First-principles data

formula & space group & theory & computed direct band gap [eV] & computed band gap with SOC [eV] \\
\hline
CsAgBiF6 & P1 & hybrid DFT (HSE06) & 2.90 & 2.80 \\